compound & case & functional & remark & ΔE_seg for the most stable segregation site, bulk Mo substitutional reference (negative = attractive) [eV] \\
\hline
Be segregant at the Σ3 (112)[1-10] STGB in bcc Mo & Γ = 1/0.73 atoms/nm² & r2SCAN meta-GGA & this method missed its lab check & -0.18 \\